Relaxed structures from a DFT study of the etch step *Ga + *OH + HBr(g) → *Ga-Br + H2O(g) (HBr turning OH into H2O; once the site has reacted with 1 HBr) on bare β-Ga2O3(010)

They can include metastable forms, forms that only their symmetry keeps from distorting, and reference structures, such as a clean host or a free molecule. Many lattices were held, and may come from another functional. Learned potentials proposed many of the starting structures, and made any amorphous part.

A slab (2 Br, 48 Ga, 2 H and 72 O atoms), relaxed in r2SCAN+rVV10 with the first 40 atoms held:
124
Lattice="11.595 0 0 -2.9132 11.8541 0 0 0 25" pbc="T T F"
O 1.456 0.069 6.014
O 7.253 0.069 6.014
O 1.499 3.641 6.036
O 7.296 3.641 6.036
O 4.134 3.983 6
O 9.931 3.983 6
O -1.263 7.878 6.001
O 4.535 7.878 6.001
O 1.372 8.219 6.035
O 7.17 8.219 6.035
O 1.416 11.791 6.014
O 7.213 11.791 6.014
Ga 1.415 1.8 6.404
Ga 7.213 1.8 6.404
Ga -0.049 4.481 6.366
Ga 5.748 4.481 6.366
Ga 2.92 7.38 6.366
Ga 8.718 7.38 6.366
Ga 1.456 10.06 6.404
Ga 7.253 10.06 6.404
Ga 4.34 0.983 7.488
Ga 10.137 0.983 7.488
Ga 3.006 4.064 7.471
Ga 8.803 4.064 7.471
Ga -0.135 7.796 7.471
Ga 5.663 7.796 7.471
Ga -1.469 10.877 7.488
Ga 4.329 10.877 7.488
O 0.099 5.854 7.574
O 5.896 5.854 7.574
O 2.772 6.006 7.574
O 8.57 6.006 7.574
O 0.068 2.008 7.723
O 5.866 2.008 7.723
O 2.818 2.07 7.684
O 8.616 2.07 7.684
O 0.053 9.79 7.684
O 5.85 9.79 7.684
O 2.803 9.852 7.723
O 8.6 9.852 7.723
O 1.489 0.003 9.103
O 4.284 0.037 9.126
O 7.273 0.029 9.068
O 10.093 0.005 9.101
O 1.592 3.888 9.148
O 4.193 4.093 9.111
O 9.98 4.069 9.059
O -1.32 7.755 9.057
O 4.5 7.768 9.073
O 1.292 7.958 9.089
Ga 1.337 1.914 9.214
O 7.347 3.895 9.163
Ga 0.018 4.896 9.19
Ga 5.805 4.972 9.239
Ga 2.861 6.948 9.185
Ga 8.663 6.9 9.217
O 7.129 7.967 9.153
Ga 1.521 9.968 9.214
Ga 7.091 1.929 9.264
Ga 7.36 9.954 9.278
Ga -0.13 7.78 10.534
Ga 4.34 10.815 10.531
Ga 10.074 0.985 10.636
Ga 8.833 3.981 10.573
Ga 3.038 4.059 10.642
Ga 5.691 7.894 10.566
O 0.096 9.76 10.612
O 5.892 9.798 10.589
Ga -1.423 10.838 10.635
Ga 4.29 1.033 10.693
O 0.063 1.959 10.659
O 2.737 2.102 10.716
O 8.541 2.053 10.689
O 0.078 5.868 10.729
O 8.599 5.877 10.736
O 2.889 5.981 10.734
O 2.758 9.883 10.673
O 5.901 1.902 10.757
O 5.825 5.979 10.796
O 8.549 10.005 10.784
O -1.374 7.85 12.032
O 1.588 0.035 12.149
Ga 1.231 1.907 12.145
O 10.077 3.889 12.124
O 1.363 7.982 12.053
O 4.195 4.007 12.23
O 7.283 8.083 12.233
O 4.447 8.188 12.199
Ga 1.478 9.908 12.174
O 4.48 11.729 12.151
O 1.306 11.791 12.151
O 10.088 0.081 12.283
O 7.256 3.778 12.252
O 1.583 3.861 12.303
Ga 8.712 6.848 12.341
Ga 2.953 7.037 12.27
Ga 6.976 1.807 12.376
Ga 0.008 4.943 12.366
Ga 5.788 4.943 12.392
Ga 7.68 10.042 12.53
Ga 4.408 10.267 13.285
Ga -0.062 7.745 13.382
Ga 10.266 1.447 13.52
Ga 8.719 4.065 13.46
Ga 5.871 7.774 13.469
Ga 2.952 4.408 13.61
O 0.119 9.559 13.639
Ga -1.16 10.904 13.744
O 5.867 1.666 13.826
O 0.355 1.887 13.792
O 8.654 5.81 13.823
O -0.004 6.016 13.823
O 5.788 6.043 13.832
O 2.877 6.178 13.819
O 2.672 10.281 13.778
Ga 4.822 0.223 13.913
O 8.704 2.252 13.909
O 5.964 9.601 13.909
O 8.8 10.2 13.966
O 3.052 0.124 14.706
H 2.771 1.01 15.015
Br 3.054 3.222 15.565
Br 6.056 0.319 16.566
H 2.717 11.019 17.289

A slab (2 Br, 48 Ga, 2 H and 72 O atoms), relaxed in r2SCAN+rVV10 with the first 40 atoms held:
124
Lattice="11.595 0 0 -2.9132 11.8541 0 0 0 25" pbc="T T F"
O 1.456 0.069 6.014
O 7.253 0.069 6.014
O 1.499 3.641 6.036
O 7.296 3.641 6.036
O 4.134 3.983 6
O 9.931 3.983 6
O -1.263 7.878 6.001
O 4.535 7.878 6.001
O 1.372 8.219 6.035
O 7.17 8.219 6.035
O 1.416 11.791 6.014
O 7.213 11.791 6.014
Ga 1.415 1.8 6.404
Ga 7.213 1.8 6.404
Ga -0.049 4.481 6.366
Ga 5.748 4.481 6.366
Ga 2.92 7.38 6.366
Ga 8.718 7.38 6.366
Ga 1.456 10.06 6.404
Ga 7.253 10.06 6.404
Ga 4.34 0.983 7.488
Ga 10.137 0.983 7.488
Ga 3.006 4.064 7.471
Ga 8.803 4.064 7.471
Ga -0.135 7.796 7.471
Ga 5.663 7.796 7.471
Ga -1.469 10.877 7.488
Ga 4.329 10.877 7.488
O 0.099 5.854 7.574
O 5.896 5.854 7.574
O 2.772 6.006 7.574
O 8.57 6.006 7.574
O 0.068 2.008 7.723
O 5.866 2.008 7.723
O 2.818 2.07 7.684
O 8.616 2.07 7.684
O 0.053 9.79 7.684
O 5.85 9.79 7.684
O 2.803 9.852 7.723
O 8.6 9.852 7.723
O 1.489 0.003 9.102
O 4.284 0.038 9.126
O 7.273 0.029 9.068
O 10.093 0.004 9.101
O 1.592 3.889 9.147
O 4.193 4.093 9.111
O 9.98 4.069 9.059
O -1.321 7.754 9.056
O 4.498 7.768 9.074
O 1.292 7.958 9.089
Ga 1.338 1.915 9.214
O 7.346 3.895 9.163
Ga 0.017 4.896 9.19
Ga 5.805 4.972 9.239
Ga 2.859 6.947 9.186
Ga 8.662 6.901 9.217
O 7.128 7.967 9.152
Ga 1.521 9.968 9.214
Ga 7.091 1.929 9.265
Ga 7.36 9.953 9.278
Ga -0.132 7.781 10.534
Ga 4.34 10.815 10.532
Ga 10.074 0.986 10.634
Ga 8.832 3.982 10.573
Ga 3.038 4.059 10.642
Ga 5.689 7.894 10.565
O 0.095 9.76 10.61
O 5.891 9.797 10.59
Ga -1.423 10.84 10.635
Ga 4.29 1.034 10.692
O 0.062 1.96 10.658
O 2.736 2.102 10.716
O 8.541 2.053 10.689
O 0.078 5.869 10.728
O 8.597 5.877 10.736
O 2.89 5.981 10.735
O 2.758 9.883 10.672
O 5.903 1.901 10.758
O 5.822 5.98 10.797
O 8.55 10.003 10.782
O -1.375 7.849 12.032
O 1.585 0.036 12.149
Ga 1.227 1.908 12.145
O 10.076 3.891 12.122
O 1.362 7.982 12.053
O 1.302 11.79 12.147
O 4.194 4.006 12.231
O 7.283 8.082 12.233
O 4.443 8.192 12.204
Ga 1.477 9.907 12.174
O 4.479 11.728 12.152
O 10.087 0.078 12.279
O 7.255 3.779 12.251
O 1.581 3.86 12.304
Ga 8.71 6.847 12.342
Ga 2.951 7.037 12.272
Ga 6.981 1.807 12.378
Ga 0.007 4.945 12.366
Ga 5.786 4.943 12.393
Ga 7.681 10.041 12.527
Ga 4.406 10.26 13.281
Ga -0.064 7.746 13.382
Ga 10.263 1.438 13.522
Ga 8.719 4.064 13.459
Ga 5.871 7.775 13.47
Ga 2.95 4.407 13.611
O 0.116 9.56 13.637
Ga -1.162 10.906 13.744
O 5.864 1.668 13.825
O 0.35 1.887 13.792
O 8.653 5.81 13.824
O -0.005 6.017 13.823
O 5.787 6.044 13.832
O 2.876 6.176 13.82
O 2.67 10.281 13.774
Ga 4.822 0.224 13.906
O 8.7 2.247 13.899
O 5.964 9.601 13.909
O 8.8 10.202 13.966
O 3.055 0.126 14.705
H 2.776 1.011 15.018
Br 3.046 3.222 15.567
Br 6.139 0.328 16.547
H 2.837 11.051 17.325

A slab (2 Br, 48 Ga and 71 O atoms), relaxed in r2SCAN+rVV10 with the first 40 atoms held:
121
Lattice="11.595 0 0 -2.9132 11.8541 0 0 0 25" pbc="T T F"
O 1.456 0.069 6.014
O 7.253 0.069 6.014
O 1.499 3.641 6.036
O 7.296 3.641 6.036
O 4.134 3.983 6
O 9.931 3.983 6
O -1.263 7.878 6.001
O 4.535 7.878 6.001
O 1.372 8.219 6.035
O 7.17 8.219 6.035
O 1.416 11.791 6.014
O 7.213 11.791 6.014
Ga 1.415 1.8 6.404
Ga 7.213 1.8 6.404
Ga -0.049 4.481 6.366
Ga 5.748 4.481 6.366
Ga 2.92 7.38 6.366
Ga 8.718 7.38 6.366
Ga 1.456 10.06 6.404
Ga 7.253 10.06 6.404
Ga 4.34 0.983 7.488
Ga 10.137 0.983 7.488
Ga 3.006 4.064 7.471
Ga 8.803 4.064 7.471
Ga -0.135 7.796 7.471
Ga 5.663 7.796 7.471
Ga -1.469 10.877 7.488
Ga 4.329 10.877 7.488
O 0.099 5.854 7.574
O 5.896 5.854 7.574
O 2.772 6.006 7.574
O 8.57 6.006 7.574
O 0.068 2.008 7.723
O 5.866 2.008 7.723
O 2.818 2.07 7.684
O 8.616 2.07 7.684
O 0.053 9.79 7.684
O 5.85 9.79 7.684
O 2.803 9.852 7.723
O 8.6 9.852 7.723
O 1.486 0.001 9.109
O 4.287 0.047 9.136
O 7.276 0.032 9.06
O 10.092 0.009 9.1
O 4.183 4.081 9.12
O 9.974 4.06 9.061
O -1.317 7.762 9.052
O 4.509 7.778 9.082
O 1.295 7.966 9.085
O 7.133 7.97 9.135
Ga 1.342 1.914 9.22
O 1.589 3.883 9.154
O 7.34 3.888 9.163
Ga 0.013 4.889 9.189
Ga 5.793 4.962 9.236
Ga 8.668 6.907 9.207
Ga 2.868 6.957 9.179
Ga 1.513 9.975 9.214
Ga 7.085 1.929 9.267
Ga 7.359 9.958 9.265
Ga -0.127 7.781 10.528
Ga 4.334 10.818 10.517
Ga 10.087 0.987 10.636
Ga 8.816 3.984 10.576
Ga 5.732 7.885 10.566
O 0.084 9.777 10.61
O 5.897 9.803 10.594
Ga 4.301 1.037 10.712
O 0.08 1.946 10.676
O 8.542 2.041 10.701
O 2.737 2.087 10.734
Ga 3.03 4.06 10.668
O 0.083 5.867 10.722
O 8.594 5.879 10.716
O 2.894 5.988 10.722
O 2.74 9.905 10.681
Ga -1.443 10.847 10.65
O 5.922 1.881 10.78
O 5.809 5.971 10.789
O 8.534 10 10.775
O -1.379 7.845 12.017
O 1.341 7.991 12.021
O 10.075 3.903 12.11
O 1.562 0.007 12.202
Ga 1.246 1.904 12.175
O 7.276 3.796 12.218
O 4.188 4.013 12.247
Ga 2.94 7.067 12.237
O 7.23 8.033 12.156
O 4.432 8.229 12.212
Ga 1.439 9.916 12.177
O 4.475 11.687 12.152
O 1.269 11.81 12.194
O 10.087 0.081 12.28
O 1.608 3.866 12.31
Ga 8.704 6.853 12.314
Ga 7.07 1.798 12.375
Ga 0.025 4.926 12.355
Ga 5.789 4.927 12.381
Ga 7.585 10.018 12.484
Ga 4.397 10.143 13.193
Ga 8.725 4.092 13.449
Ga -0.064 7.709 13.367
Ga 10.259 1.456 13.507
Ga 5.881 7.741 13.476
O 0.096 9.526 13.618
Ga 2.973 4.471 13.654
Ga -1.27 10.771 13.732
O 5.972 1.664 13.845
O 0.329 1.932 13.791
O 8.63 5.837 13.809
O -0.023 5.988 13.817
O 5.761 6.019 13.828
O 2.846 6.249 13.791
O 2.683 10.259 13.766
Ga 4.963 0.222 13.87
O 8.692 2.264 13.85
O 5.98 9.573 13.869
O 8.721 10.035 13.913
Br 3.01 0.175 15.349
Br 3.138 3.557 15.705
